DFT results

SrCu2O4 (space group I41/a) by PBEsol → calculated band gap 0.75 eV